r²SCAN gives the Pt-Be compound PtBe [P213] a modulus of rigidity of 75.1 GPa and a Young's modulus of elasticity of 201 GPa.
r²SCAN+U gives strontium cobalt tantalum oxide (Sr3CoTaO7) [I4mm] a modulus of rigidity of 68 GPa and a Young's modulus of elasticity of 174 GPa.
r²SCAN+rVV10 gives potassium lithium magnesium telluride (KLiMgTe2) [I-4m2] a modulus of rigidity of 9 GPa and a Young's modulus of elasticity of 24 GPa.
PBEsol predicts that the Mn-Ga compound Mn2Ga [I4/mmm] has a modulus of rigidity of 102 GPa and a Young's modulus of elasticity of 261 GPa.
r²SCAN+U predicts that copper hafnium oxide (CuHfO3) [P63cm] has a modulus of rigidity of 58 GPa and a Young's modulus of elasticity of 159 GPa.
r²SCAN+U+rVV10 predicts that CsLiMg3Co8Si16O40F8 [C2] has a modulus of rigidity of 29 GPa and a Young's modulus of elasticity of 74 GPa.
r²SCAN+rVV10 predicts that bismuth tin telluride (BiSnTe3) [R-3] has a modulus of rigidity of 13 GPa and a Young's modulus of elasticity of 34 GPa.
r²SCAN gives thorium manganese silicide (ThMn2Si2) [I4/mmm] a modulus of rigidity of 78 GPa and a Young's modulus of elasticity of 189 GPa.
r²SCAN gives full-Heusler Fe2HfSi a modulus of rigidity of 137 GPa and a Young's modulus of elasticity of 343 GPa.
r²SCAN+rVV10 gives NaCl-type BaSe a modulus of rigidity of 24 GPa and a Young's modulus of elasticity of 59 GPa.
r²SCAN+U predicts that iron titanium oxide (FeTiO3) [P-1] has a modulus of rigidity of 67 GPa and a Young's modulus of elasticity of 178 GPa.
r²SCAN gives Mn7FeCo16Si8 [Fm-3m] a modulus of rigidity of 127 GPa and a Young's modulus of elasticity of 323 GPa.
r²SCAN gives the Ti-Cr-Al compound Ti2CrAl5 [P4/mmm] a modulus of rigidity of 83 GPa and a Young's modulus of elasticity of 199 GPa.
r²SCAN gives niobium carbide (NbC) [P63/mmc] (spin-restricted) a modulus of rigidity of 193 GPa and a Young's modulus of elasticity of 479 GPa. In experiments on NbC (Fm-3m), the shear modulus is 167 GPa (average shear modulus) and the Young's modulus is 580 GPa.
r²SCAN gives magnesium vanadium sulfide (MgV2S3) [R-3c] a modulus of rigidity of 61 GPa and a Young's modulus of elasticity of 149 GPa.
r²SCAN+rVV10 gives YbGeN2 [I-42d] a modulus of rigidity of 36 GPa and a Young's modulus of elasticity of 98 GPa.
r²SCAN+rVV10 gives LiAl(SO3)2·10H2O [P1] a modulus of rigidity of 18 GPa and a Young's modulus of elasticity of 46 GPa.
r²SCAN+rVV10 gives MnGaAlTe4 [Pmn21] a modulus of rigidity of 15 GPa and a Young's modulus of elasticity of 40 GPa.
r²SCAN predicts that neodymium titanium vanadium oxide (Nd2TiVO6) [P2/c] has a modulus of rigidity of 83 GPa and a Young's modulus of elasticity of 216 GPa.
r²SCAN predicts that spinel ZnIn2O4 [Fd-3m] has a modulus of rigidity of 64 GPa and a Young's modulus of elasticity of 170 GPa.
r²SCAN predicts that Mn4Co8Si2AsP [P4/mmm] has a modulus of rigidity of 109 GPa and a Young's modulus of elasticity of 282 GPa.
r²SCAN gives Ag3Cl2F [I4/mmm] a modulus of rigidity of 5 GPa and a Young's modulus of elasticity of 13 GPa.
r²SCAN predicts that Cu16Be3Al2 [Fm-3m] has a modulus of rigidity of 44 GPa and a Young's modulus of elasticity of 121 GPa.
r²SCAN predicts that bismuth manganese oxide (BiMn3O6) [P-1] has a modulus of rigidity of 56 GPa and a Young's modulus of elasticity of 150 GPa.